## BiNbO4 (space group I4_1/amd)
LAK results
CBM effective mass: 0.53 m₀

## BiSbSe2Te (space group R-3m), two-dimensional (2D) nanosheet, 1L
PBE+D3(BJ) results
CBM effective mass: 0.10 m₀